Relaxed structures from a DFT study of N on O's site in amorphous Ga-Zn oxide (Ga:Zn = 2:1)

They can include metastable forms and reference structures, such as a clean host or a free molecule. Learned potentials proposed many of the starting structures, and made any amorphous part.

A periodic cell (Ga48NO95Zn24, charge +1), relaxed in r2SCAN:
168
Lattice="12.7984 0 0 0 12.7984 0 0 0 12.7984" pbc="T T T"
Ga 6.669 0.492 0.02
Ga 12.503 4.794 0.102
O 7.701 9.238 0.167
O 6.659 4.16 0.441
O 10.48 1.385 0.451
Ga 3.689 1.849 0.655
O 5.386 11.049 0.729
O 9.737 4.053 0.869
O 9.033 6.607 0.866
Zn 12.57 7.96 0.852
Ga 9.754 12.534 0.913
O 5.468 1.465 1.136
Zn 2.985 4.637 1.134
Ga 4.622 7.454 1.053
O 12.332 3.174 1.162
Zn 7.234 5.893 1.195
O 7.897 12.615 1.257
Zn 9.152 8.55 1.354
O 12.088 6.043 1.524
Ga 6.569 9.887 1.501
O 2.799 12.783 1.592
Ga 10.613 2.702 1.746
O 11.042 9.024 1.684
O 2.579 2.832 1.75
Ga 6.163 3.026 1.906
O 3.874 6.107 2.025
Zn 10.262 5.588 2.07
Zn 4.139 11.542 2.125
O 7.885 2.59 2.181
O 1.098 7.843 2.315
O 5.655 8.447 2.252
Ga 0.904 2.788 2.449
O 10.73 12.133 2.424
Ga 11.625 10.568 2.63
O 0.315 1.116 2.744
O 0.662 10.788 2.702
O 7.581 10.481 2.926
O 4.889 3.735 3.001
O 6.725 5.808 3.023
O 3.477 9.885 2.978
Ga 7.203 12.29 2.972
Ga 0.49 6.258 3.132
Ga 1.724 9.336 3.143
Zn 1.561 12.535 3.074
O 0.655 4.38 3.346
O 8.733 8.081 3.365
O 5.396 12.323 3.399
O 10.363 2.271 3.482
Ga 4.936 5.669 3.549
Zn 10.646 8.164 3.64
Zn 11.558 0.743 3.827
Ga 8.537 2.313 3.865
O 9.593 5.328 3.876
Ga 4.764 8.949 3.919
O 8.123 0.494 4.144
Ga 8.088 6.421 4.051
O 11.86 6.862 4.222
O 11.155 9.871 4.274
Ga 4.08 3.193 4.618
O 4.543 7.272 4.588
O 1.607 6.202 4.727
Zn 7.687 9.313 4.665
O 2.286 2.889 4.82
O 2.662 12.459 4.809
Ga 4.54 12.781 4.932
O 1.841 9.175 4.986
O 5.825 9.838 5.098
O 5.076 1.766 5.201
O 7.78 3.317 5.151
Ga 1.184 4.413 5.243
Ga 10.939 5.574 5.156
O 4.489 4.882 5.252
O 12.7 0.998 5.439
O 7.527 7.12 5.613
Zn 1.765 1.23 5.791
O 12.108 4.332 5.781
Zn 8.536 12.379 5.756
Ga 1.496 7.637 5.866
Zn 2 10.896 5.878
O 10.462 12.14 5.867
Ga 11.208 10.446 5.982
Ga 6.704 2.357 6.215
Ga 4.28 6.445 6.262
O 7.916 10.618 6.453
O 10.173 6.473 6.612
O 0.114 10.767 6.564
O 4.933 12.243 6.628
Ga 11.626 0.446 6.766
Ga 5.96 10.704 6.825
O 7.678 0.916 6.9
O 1.807 4.541 7.067
Ga 8.348 6.505 7.103
O 2.838 7.205 7.098
O 0.197 7.406 7.176
O 10.396 9.362 7.186
O 10.536 1.815 7.343
Zn 11.439 3.482 7.318
O 2.646 1.561 7.527
Ga 11.252 7.777 7.469
O 5.643 2.928 7.572
Zn 4.585 1.227 7.692
O 5.466 6.36 7.679
O 5.007 9.299 7.759
O 2.42 10.841 7.824
Ga 8.979 1.253 8.145
O 7.975 5.058 8.141
Zn 1.489 6.178 8.117
Ga 1.998 3.13 8.181
O 12.67 12.779 8.225
O 7.912 7.921 8.286
Ga 8.454 10.869 8.299
Ga 0.629 11.054 8.316
Zn 6.005 4.623 8.421
Ga 6.038 7.918 8.474
O 6.662 11.303 8.565
O 0.146 2.915 8.695
Ga 3.61 9.927 8.849
O 9.462 12.363 8.765
O 10.717 4.463 8.896
O 8.343 2.461 9.308
O 10.918 7.582 9.278
Ga 8.957 4.18 9.415
Ga 12.716 1.236 9.52
O 5.128 1.014 9.618
Ga 9.24 8.243 9.601
O 2.741 3.413 9.851
Ga 12.208 4.314 9.909
O 0.81 5.613 9.869
O 8.848 9.991 9.895
O 0.183 10.383 9.896
Ga 5.716 12.07 9.934
O 2.686 8.707 9.977
Zn 6.577 2.294 10.169
O 4.329 10.92 10.239
O 6.057 4.162 10.304
O 5.646 8.037 10.262
Zn 3.344 1.67 10.483
Zn 10.248 12.331 10.53
O 1.349 0.964 10.636
O 11.251 1.146 10.576
Zn 12.306 7.243 10.584
Ga 3.929 7.673 10.901
Ga 2.285 4.789 11.012
O 3.784 5.87 10.989
O 8.704 7.318 11.064
Ga 1.322 9.631 11.078
O 8.826 4.484 11.248
O 6.795 12.065 11.421
O 12.34 3.478 11.485
Zn 8.173 10.684 11.639
O 11.411 5.89 11.7
Zn 6.959 7.823 11.674
Ga 5.292 4.775 11.824
O 7.532 1.862 11.919
O 0.391 8.284 11.884
O 3.675 0.642 12.048
Ga 9.613 5.996 11.961
N 0.915 0.971 12.097
Zn 4.182 10.436 12.132
Ga 12.027 1.768 12.218
O 2.217 10.736 12.248
O 9.832 11.532 12.189
O 3.985 3.621 12.498
O 3.909 8.492 12.553
Ga 8.289 3.332 12.678
O 1.523 5.097 12.657
O 5.871 6.536 12.713
Ga 2.107 12.498 12.671

A periodic cell (Ga48NO95Zn24, charge +1), relaxed in HSE06:
168
Lattice="12.7984 0 0 0 12.7984 0 0 0 12.7984" pbc="T T T"
Ga 6.721 0.524 0.033
Ga 12.513 4.797 0.096
O 7.703 9.235 0.175
O 6.681 4.161 0.435
O 10.495 1.371 0.456
Ga 3.719 1.868 0.657
O 5.377 11.006 0.748
O 9.728 4.042 0.847
O 9.044 6.605 0.836
Zn 12.585 7.975 0.86
Ga 9.768 12.528 0.926
O 5.492 1.473 1.123
Zn 2.991 4.638 1.115
Ga 4.634 7.441 1.054
O 12.315 3.18 1.16
Zn 7.246 5.891 1.188
Zn 9.17 8.546 1.347
O 7.912 12.61 1.275
O 12.095 6.045 1.505
Ga 6.573 9.868 1.512
O 2.808 12.771 1.601
Ga 10.589 2.697 1.733
O 2.574 2.83 1.723
O 11.056 9.039 1.681
Ga 6.185 3.033 1.9
Zn 10.268 5.584 2.039
O 3.888 6.098 2.021
Zn 4.151 11.535 2.139
O 7.888 2.576 2.202
O 1.102 7.844 2.328
O 5.654 8.433 2.256
Ga 0.904 2.798 2.425
O 10.755 12.133 2.422
Ga 11.648 10.573 2.627
O 0.681 10.785 2.695
O 0.341 1.134 2.763
O 7.565 10.465 2.944
O 4.902 3.728 2.994
O 6.734 5.809 3.018
O 3.483 9.876 3.002
Ga 7.208 12.272 2.985
Ga 0.487 6.26 3.128
Zn 1.57 12.534 3.075
Ga 1.731 9.336 3.154
O 0.677 4.388 3.324
O 8.755 8.072 3.344
O 5.404 12.328 3.409
O 10.358 2.269 3.469
Ga 4.947 5.662 3.539
Zn 10.662 8.191 3.653
Zn 11.579 0.774 3.82
O 9.596 5.318 3.848
Ga 8.537 2.288 3.875
Ga 4.772 8.939 3.924
Ga 8.108 6.42 4.026
O 8.141 0.466 4.151
O 11.843 6.841 4.201
O 11.2 9.887 4.273
Ga 4.084 3.194 4.607
O 4.554 7.261 4.582
O 1.596 6.199 4.723
Zn 7.67 9.265 4.688
O 2.293 2.896 4.816
O 2.664 12.459 4.818
Ga 4.536 12.79 4.931
O 1.827 9.174 4.995
Ga 10.937 5.545 5.129
O 5.821 9.817 5.119
O 5.074 1.77 5.197
O 7.787 3.292 5.158
Ga 1.184 4.412 5.229
O 4.492 4.879 5.237
O 12.692 0.958 5.449
O 7.573 7.147 5.584
Zn 1.761 1.237 5.778
O 12.109 4.307 5.753
Zn 8.537 12.364 5.776
Ga 1.505 7.629 5.862
Zn 1.999 10.89 5.899
Ga 11.227 10.418 5.996
O 10.447 12.091 5.951
Ga 6.701 2.347 6.216
Ga 4.285 6.437 6.248
O 7.88 10.637 6.522
O 10.178 6.406 6.607
O 0.118 10.771 6.595
O 4.927 12.25 6.619
Ga 11.622 0.42 6.78
Ga 5.939 10.712 6.839
O 7.688 0.923 6.902
O 1.798 4.528 7.056
Ga 8.355 6.509 7.085
O 2.846 7.19 7.081
O 10.401 9.264 7.099
O 0.206 7.376 7.16
O 10.545 1.807 7.341
Zn 11.448 3.479 7.314
Ga 11.26 7.717 7.447
O 2.635 1.57 7.527
O 5.645 2.918 7.571
Zn 4.572 1.225 7.702
O 5.475 6.364 7.657
O 5.01 9.312 7.789
O 2.428 10.852 7.848
Ga 8.983 1.278 8.142
O 7.976 5.063 8.116
Zn 1.488 6.163 8.096
Ga 1.986 3.132 8.181
O 7.906 7.901 8.278
Ga 0.639 11.067 8.338
O 12.652 12.777 8.251
Zn 6.013 4.623 8.408
Ga 8.366 10.953 8.356
Ga 6.037 7.913 8.47
O 6.589 11.362 8.597
O 0.143 2.924 8.698
O 9.41 12.404 8.818
O 10.723 4.46 8.895
Ga 3.613 9.939 8.877
O 8.334 2.489 9.29
O 10.915 7.597 9.261
Ga 8.959 4.197 9.389
Ga 12.692 1.253 9.522
O 5.095 1.035 9.643
Ga 9.239 8.272 9.564
O 2.718 3.428 9.852
Ga 12.201 4.32 9.92
O 0.803 5.618 9.857
O 8.795 9.999 9.884
O 0.199 10.369 9.9
O 2.696 8.713 9.995
Ga 5.671 12.1 9.99
Zn 6.57 2.309 10.153
O 6.058 4.178 10.3
O 5.647 8.021 10.256
O 4.312 10.924 10.276
Zn 3.303 1.682 10.492
O 11.222 1.213 10.567
Zn 12.295 7.259 10.578
Zn 10.234 12.397 10.564
O 1.306 0.974 10.653
Ga 3.936 7.668 10.903
Ga 2.26 4.822 10.985
O 3.778 5.869 10.988
O 8.727 7.357 11.046
Ga 1.325 9.637 11.097
O 8.828 4.521 11.217
O 12.383 3.478 11.487
O 6.781 12.084 11.451
O 11.416 5.87 11.671
Zn 6.972 7.82 11.663
Zn 8.165 10.691 11.653
Ga 5.294 4.782 11.817
O 7.559 1.877 11.903
Ga 9.623 6.025 11.928
O 0.382 8.29 11.883
O 3.628 0.673 12.061
N 0.822 0.838 12.053
Ga 12.03 1.778 12.222
Zn 4.161 10.409 12.164
O 9.82 11.545 12.194
O 2.208 10.733 12.275
O 4.025 3.622 12.518
Ga 8.296 3.365 12.626
O 1.529 5.098 12.644
O 3.908 8.464 12.558
O 5.88 6.531 12.706
Ga 2.101 12.501 12.694

A periodic cell (Ga48NO95Zn24, net moment 1 μB), relaxed in r2SCAN:
168
Lattice="12.7984 0 0 0 12.7984 0 0 0 12.7984" pbc="T T T"
Ga 6.572 0.419 0.016
N 0.44 0.375 0.123
Ga 8.286 3.227 0.072
O 7.688 9.277 0.143
Ga 12.59 4.746 0.161
O 10.336 1.51 0.411
O 6.626 4.184 0.443
O 5.307 11.152 0.738
Ga 9.714 12.584 0.81
O 9.019 6.592 0.938
Zn 12.547 7.94 0.857
Ga 3.48 1.425 0.976
O 9.729 4.072 1.022
O 5.352 1.431 1.115
Ga 4.591 7.504 1.052
O 12.391 3.134 1.241
Zn 3.045 4.61 1.191
Zn 7.214 5.89 1.237
O 7.861 12.612 1.213
Zn 9.053 8.529 1.399
Ga 6.516 9.956 1.431
O 12.103 6.027 1.562
O 2.48 2.813 1.658
O 10.948 8.939 1.711
Ga 10.682 2.705 1.802
Ga 6.025 3.019 1.823
O 2.779 12.783 1.839
Zn 0.875 12.52 1.936
O 3.876 6.153 2.047
O 7.773 2.575 2.104
Zn 10.285 5.606 2.158
O 5.652 8.503 2.227
O 1.089 7.847 2.304
Zn 4.057 11.514 2.26
O 10.702 12.135 2.266
Ga 11.455 10.54 2.584
O 0.499 10.704 2.574
Ga 0.947 2.788 2.653
O 7.603 10.508 2.827
Ga 7.198 12.312 2.938
O 4.806 3.754 2.969
O 3.448 9.82 2.983
O 0.292 1.161 3.068
O 6.712 5.815 3.058
Ga 1.663 9.371 3.126
Ga 0.482 6.288 3.162
O 0.547 4.405 3.435
O 5.423 12.294 3.445
O 10.312 2.298 3.518
O 8.656 8.072 3.474
Ga 4.926 5.697 3.571
Zn 10.584 8.153 3.67
Ga 8.474 2.343 3.79
Ga 4.783 8.95 3.925
O 9.627 5.399 3.971
O 8.114 0.527 4.1
Zn 11.571 0.952 4.182
Ga 8.047 6.383 4.156
O 11.882 6.952 4.268
O 10.92 9.935 4.266
Ga 4.08 3.207 4.636
O 4.556 7.289 4.622
Zn 7.745 9.486 4.559
O 2.27 2.948 4.72
O 1.604 6.229 4.749
O 1.765 9.202 4.963
O 2.778 12.478 4.98
Ga 4.589 12.788 4.995
O 7.74 3.359 5.072
O 5.872 9.84 5.084
O 5.117 1.798 5.184
Ga 1.165 4.45 5.298
O 4.495 4.894 5.268
Ga 10.966 5.694 5.251
Zn 1.813 1.218 5.679
O 10.597 12.357 5.676
Zn 8.601 12.459 5.716
O 12.713 1.437 5.766
O 7.412 6.826 5.756
Zn 2.033 10.933 5.811
O 12.109 4.463 5.912
Ga 1.489 7.675 5.881
Ga 11.206 10.588 5.917
Ga 6.729 2.393 6.189
Ga 4.304 6.455 6.302
O 8.032 10.651 6.314
O 0.118 10.819 6.47
O 10.188 6.678 6.648
O 5.113 12.276 6.679
Ga 6.076 10.701 6.815
Ga 11.616 0.557 6.888
O 7.709 0.948 6.871
O 1.824 4.569 7.09
O 2.833 7.218 7.099
Ga 8.398 6.456 7.199
O 0.193 7.54 7.212
O 10.413 9.624 7.294
O 2.78 1.662 7.407
O 10.46 1.875 7.404
Zn 11.501 3.458 7.377
O 5.718 2.955 7.582
Ga 11.262 7.96 7.552
Zn 4.658 1.248 7.692
O 5.046 9.318 7.736
O 5.444 6.369 7.761
O 2.399 10.79 7.778
Ga 8.946 1.206 8.188
Ga 2.071 3.138 8.172
Zn 1.483 6.214 8.158
Ga 8.719 10.691 8.181
O 8.08 5.023 8.27
O 7.95 7.925 8.326
Ga 0.617 11.012 8.252
O 12.528 12.665 8.292
Zn 6.074 4.64 8.442
Ga 6.064 7.945 8.487
O 6.878 11.17 8.531
O 0.241 2.825 8.731
O 9.57 12.305 8.658
Ga 3.625 9.952 8.809
O 10.787 4.352 9.031
O 10.933 7.594 9.32
O 8.386 2.37 9.425
Ga 0.188 1.125 9.53
Ga 9.026 4.086 9.542
O 5.256 0.961 9.61
Ga 9.245 8.161 9.714
O 0.107 10.291 9.799
Ga 5.857 11.987 9.83
O 2.779 3.372 9.868
O 0.769 5.604 9.854
O 2.695 8.722 9.927
O 8.987 9.946 9.904
Ga 12.333 4.197 9.975
O 1.785 0.507 10.085
O 4.39 10.943 10.177
Zn 6.609 2.303 10.261
O 6.122 4.178 10.313
O 5.692 8.123 10.275
Zn 3.498 1.627 10.367
Zn 10.461 12.203 10.387
Zn 12.34 7.07 10.598
O 11.562 0.952 10.659
O 3.859 5.955 10.827
Ga 3.954 7.743 10.878
Ga 1.262 9.549 10.983
O 8.703 7.193 11.132
Ga 2.571 4.663 11.2
O 8.862 4.349 11.382
O 6.797 12.01 11.404
O 12.559 3.338 11.557
Zn 8.235 10.699 11.576
Zn 6.977 7.85 11.693
Ga 5.368 4.89 11.792
O 11.423 5.751 11.766
Ga 1.852 12.599 11.798
O 0.326 8.26 11.869
O 7.437 1.844 12.013
O 2.144 10.803 12.009
O 3.448 0.733 12.075
Ga 9.625 5.878 12.076
Zn 4.1 10.55 12.115
O 9.86 11.595 12.088
Ga 12.029 1.706 12.318
O 3.944 3.882 12.389
O 3.904 8.56 12.54
O 1.568 5.162 12.691
O 5.878 6.592 12.737

A periodic cell (Ga48NO95Zn24, net moment 1 μB), relaxed in HSE06:
168
Lattice="12.7984 0 0 0 12.7984 0 0 0 12.7984" pbc="T T T"
Ga 6.596 0.447 0.012
N 0.444 0.395 0.132
Ga 8.281 3.251 0.051
O 7.682 9.276 0.148
Ga 12.58 4.749 0.154
O 10.341 1.492 0.404
O 6.629 4.186 0.443
O 5.287 11.115 0.75
Ga 9.71 12.569 0.791
O 9.015 6.585 0.927
Zn 12.554 7.936 0.86
Ga 3.483 1.414 0.985
O 9.719 4.055 1.014
O 5.356 1.438 1.095
Ga 4.591 7.495 1.052
O 12.374 3.138 1.238
Zn 3.043 4.608 1.192
Zn 7.21 5.887 1.242
O 7.859 12.608 1.209
Zn 9.059 8.521 1.395
Ga 6.508 9.944 1.433
O 12.107 6.018 1.561
O 2.492 2.807 1.661
O 10.951 8.93 1.71
Ga 10.666 2.688 1.785
Ga 6.027 3.018 1.818
O 2.79 12.78 1.85
O 3.885 6.147 2.049
Zn 0.885 12.53 1.971
O 7.766 2.568 2.104
Zn 10.284 5.594 2.14
O 5.641 8.497 2.228
O 10.703 12.101 2.216
O 1.092 7.842 2.312
Zn 4.061 11.506 2.272
Ga 0.94 2.8 2.615
Ga 11.467 10.533 2.57
O 0.507 10.693 2.551
O 7.582 10.505 2.829
Ga 7.195 12.307 2.932
O 4.821 3.752 2.973
O 3.445 9.816 3.008
O 0.306 1.188 3.088
O 6.715 5.826 3.062
Ga 1.661 9.367 3.13
Ga 0.48 6.288 3.164
O 0.594 4.411 3.418
O 5.426 12.305 3.448
O 10.305 2.3 3.504
O 8.663 8.075 3.475
Ga 4.933 5.698 3.572
Zn 10.592 8.169 3.676
Ga 8.468 2.326 3.781
Ga 4.783 8.943 3.928
O 9.631 5.405 3.96
O 8.118 0.513 4.091
Zn 11.612 1.065 4.239
Ga 8.057 6.387 4.15
O 11.872 6.939 4.256
O 10.96 9.942 4.26
Ga 4.09 3.215 4.637
O 4.556 7.287 4.622
Zn 7.73 9.48 4.56
O 2.29 2.961 4.756
O 1.59 6.232 4.756
Ga 4.591 0 4.994
O 1.74 9.207 4.965
O 2.785 12.485 5.001
O 7.75 3.341 5.066
O 5.865 9.83 5.093
O 5.119 1.805 5.188
Ga 10.966 5.683 5.241
Ga 1.173 4.452 5.295
O 4.499 4.901 5.263
Zn 1.834 1.235 5.699
O 7.433 6.827 5.749
O 10.599 12.344 5.703
Zn 8.613 12.46 5.713
O 12.726 1.431 5.823
Zn 2.034 10.933 5.822
O 12.105 4.438 5.88
Ga 1.489 7.678 5.88
Ga 11.22 10.582 5.917
Ga 6.737 2.391 6.184
Ga 4.302 6.456 6.298
O 8.018 10.658 6.335
O 0.121 10.847 6.483
O 10.196 6.654 6.647
O 5.12 12.284 6.669
Ga 6.068 10.708 6.819
Ga 11.616 0.525 6.913
O 7.725 0.957 6.862
O 1.805 4.566 7.098
O 2.832 7.214 7.089
Ga 8.405 6.452 7.194
O 0.19 7.539 7.201
O 10.423 9.601 7.265
O 2.787 1.673 7.438
O 10.472 1.862 7.406
Zn 11.518 3.443 7.368
Ga 11.259 7.95 7.541
O 5.737 2.953 7.577
Zn 4.668 1.255 7.691
O 5.444 6.372 7.75
O 5.054 9.327 7.752
O 2.402 10.784 7.791
Zn 1.464 6.215 8.147
Ga 8.951 1.215 8.181
Ga 2.07 3.148 8.184
Ga 8.682 10.722 8.189
O 8.089 5.025 8.266
O 7.944 7.908 8.324
Ga 0.624 11.008 8.261
O 12.518 12.649 8.323
Zn 6.085 4.644 8.437
Ga 6.062 7.94 8.484
O 6.855 11.201 8.538
O 0.246 2.819 8.741
O 9.556 12.313 8.661
Ga 3.63 9.953 8.821
O 10.794 4.339 9.023
O 10.922 7.603 9.309
O 8.391 2.378 9.414
Ga 0.19 1.124 9.533
Ga 9.037 4.088 9.531
O 5.247 0.968 9.618
Ga 9.239 8.17 9.695
O 0.742 5.611 9.842
O 0.117 10.27 9.795
Ga 5.84 11.999 9.847
O 2.762 3.372 9.883
O 2.704 8.726 9.937
O 8.953 9.947 9.885
Ga 12.336 4.193 9.969
O 1.775 0.498 10.096
Zn 6.614 2.314 10.247
O 4.388 10.942 10.188
O 6.116 4.185 10.312
O 5.687 8.112 10.27
Zn 3.48 1.615 10.365
Zn 10.47 12.207 10.378
Zn 12.326 7.072 10.595
O 11.566 0.954 10.656
O 3.856 5.952 10.829
Ga 3.955 7.736 10.877
Ga 1.262 9.541 10.987
O 8.708 7.219 11.127
Ga 2.587 4.654 11.215
O 8.861 4.371 11.367
O 6.78 12.022 11.418
O 12.528 3.344 11.557
Zn 8.218 10.701 11.573
Zn 6.975 7.848 11.689
Ga 5.371 4.897 11.789
O 11.413 5.764 11.777
Ga 1.846 12.594 11.805
O 0.322 8.258 11.867
O 7.451 1.86 12.003
O 2.131 10.801 12.009
O 3.42 0.746 12.084
Ga 9.618 5.898 12.059
Zn 4.086 10.53 12.122
O 9.844 11.595 12.064
Ga 12.018 1.707 12.308
O 3.956 3.897 12.396
O 3.899 8.538 12.54
O 1.563 5.138 12.684
O 5.878 6.589 12.736

A periodic cell (Ga48NO95Zn24, charge -1), relaxed in r2SCAN:
168
Lattice="12.7984 0 0 0 12.7984 0 0 0 12.7984" pbc="T T T"
Ga 6.541 0.399 0.013
N 0.287 0.266 0.079
Ga 8.301 3.186 0.071
O 7.69 9.279 0.136
Ga 12.597 4.741 0.166
O 10.279 1.551 0.384
O 6.639 4.174 0.434
O 5.306 11.164 0.732
Ga 9.721 12.602 0.786
O 9.027 6.607 0.944
Zn 12.557 7.952 0.862
Ga 3.425 1.388 0.97
O 9.699 4.091 1.043
Ga 4.602 7.506 1.049
O 5.317 1.421 1.093
Zn 3.054 4.608 1.206
Zn 7.236 5.867 1.236
O 7.851 12.603 1.194
O 12.374 3.191 1.296
Zn 9.061 8.545 1.401
Ga 6.514 9.964 1.418
O 12.121 6.046 1.571
O 2.492 2.82 1.673
O 10.957 8.957 1.707
Ga 10.675 2.712 1.785
Ga 6.005 2.999 1.79
O 2.775 0.009 1.95
Zn 0.834 12.603 1.863
O 7.752 2.548 2.093
O 3.89 6.159 2.052
Zn 10.308 5.618 2.158
O 5.659 8.511 2.224
O 1.101 7.87 2.313
Zn 4.055 11.524 2.259
O 10.627 12.132 2.277
Ga 0.936 2.801 2.63
Ga 11.467 10.579 2.567
O 0.502 10.743 2.587
O 7.612 10.5 2.814
Ga 7.217 12.308 2.925
O 4.827 3.763 2.966
O 3.454 9.824 2.984
O 0.318 1.188 3.136
O 6.733 5.829 3.058
Ga 1.657 9.41 3.128
Ga 0.508 6.305 3.169
O 0.615 4.431 3.442
O 5.446 12.275 3.448
O 10.303 2.311 3.508
O 8.679 8.078 3.484
Ga 4.949 5.701 3.57
Zn 10.615 8.172 3.655
Ga 8.466 2.339 3.775
Ga 4.788 8.954 3.921
O 9.655 5.409 3.976
O 8.113 0.526 4.1
Zn 11.592 1.037 4.231
Ga 8.072 6.389 4.155
O 11.905 6.97 4.276
O 10.929 9.953 4.254
Zn 7.76 9.495 4.55
Ga 4.097 3.21 4.628
O 4.572 7.292 4.623
O 2.297 2.961 4.764
O 1.626 6.253 4.768
O 1.778 9.217 4.967
O 2.791 12.494 5.004
Ga 4.601 12.791 4.985
O 7.746 3.357 5.065
O 5.886 9.832 5.082
O 5.134 1.798 5.168
Ga 1.201 4.467 5.309
O 4.513 4.898 5.265
Ga 10.993 5.707 5.256
Zn 1.812 1.231 5.675
O 10.601 12.363 5.685
Zn 8.61 12.459 5.712
O 12.715 1.465 5.837
O 7.425 6.798 5.759
Zn 2.04 10.948 5.811
O 12.135 4.471 5.913
Ga 1.5 7.698 5.894
Ga 11.218 10.595 5.905
Ga 6.733 2.389 6.18
Ga 4.304 6.455 6.3
O 8.042 10.648 6.308
O 0.126 10.842 6.461
O 10.206 6.682 6.653
O 5.125 12.276 6.671
Ga 6.083 10.698 6.808
Ga 11.605 0.542 6.919
O 7.708 0.945 6.864
O 1.854 4.58 7.109
O 2.844 7.231 7.109
Ga 8.418 6.439 7.199
O 0.202 7.551 7.22
O 10.425 9.631 7.287
O 2.784 1.659 7.419
O 10.448 1.881 7.392
Zn 11.533 3.442 7.373
O 5.721 2.951 7.573
Ga 11.272 7.973 7.564
Zn 4.657 1.245 7.695
O 5.057 9.307 7.727
O 5.446 6.358 7.756
O 2.406 10.782 7.775
Ga 8.94 1.209 8.184
Ga 2.087 3.138 8.188
Zn 1.488 6.221 8.172
Ga 8.727 10.688 8.179
O 8.095 5.009 8.271
O 7.956 7.905 8.319
Ga 0.622 11 8.251
O 12.497 12.632 8.326
Zn 6.088 4.633 8.437
Ga 6.072 7.933 8.48
O 6.883 11.17 8.519
O 0.255 2.83 8.726
O 9.56 12.307 8.654
Ga 3.626 9.93 8.801
O 10.796 4.339 9.03
O 10.927 7.583 9.322
O 8.362 2.364 9.42
Ga 0.164 1.129 9.532
Ga 9.04 4.066 9.545
O 5.237 0.952 9.611
Ga 9.238 8.14 9.717
O 0.108 10.178 9.741
Ga 5.852 11.981 9.814
O 2.783 3.341 9.895
O 0.756 5.597 9.853
O 2.707 8.694 9.915
O 8.965 9.923 9.894
Ga 12.332 4.173 9.994
O 1.743 0.476 10.085
O 4.402 10.921 10.157
Zn 6.586 2.298 10.264
O 6.127 4.181 10.309
O 5.706 8.102 10.269
Zn 3.444 1.549 10.39
Zn 10.447 12.292 10.397
O 11.446 1.111 10.547
Zn 12.337 7.059 10.602
O 3.864 5.947 10.835
Ga 3.967 7.738 10.881
Ga 1.265 9.531 10.975
O 8.698 7.165 11.131
Ga 2.588 4.641 11.219
O 8.875 4.323 11.385
O 6.781 12 11.392
O 12.549 3.333 11.586
Zn 8.226 10.7 11.557
Zn 6.983 7.846 11.697
Ga 5.381 4.888 11.795
O 11.42 5.754 11.785
Ga 1.704 12.585 11.84
O 0.335 8.242 11.871
O 7.406 1.829 12.008
O 2.146 10.786 11.974
O 3.397 0.65 12.091
Ga 9.623 5.856 12.091
Zn 4.079 10.593 12.104
O 9.831 11.623 12.055
Ga 12.033 1.624 12.282
O 3.962 3.884 12.406
O 3.933 8.568 12.535
O 1.579 5.16 12.697
O 5.891 6.585 12.744
